First-principles data

SrCuBiS3 (P21/m), (010) surface, 5.9 Å film
functional: HSE
calculated minimum direct band gap: 1.506 eV